Computed values

Within DFT-PBEsol, a 2D sheet of GaSe (under an in-plane biaxial strain of +0.8%) (remark: without LO-TO splitting) is found to have a highest-frequency Γ mode without LO–TO splitting of 309 cm⁻¹.